DFT results

We ran DFT-PBEsol on the Mn-Fe-Al compound MnFe₃Al₄ (space group P4/mmm, tetragonal) (remark: the magnetic order is undecided) and found that its magnetization M is 0.04 μB per atom.
When HfCo₂B₂ (hafnium cobalt boride) (space group I4/mmm, tetragonal) is calculated with DFT-r2SCAN, the magnetization M is 0.00 μB per atom.